First-principles data

## V3MoO6 (R3)
r2SCAN+U, with HSE06's ε∞ results
top of the phonon spectrum at Γ with the LO–TO correction applied: 697 cm⁻¹
spectral width with ε′ < 0 between 770 and 1250 cm⁻¹: 0 cm⁻¹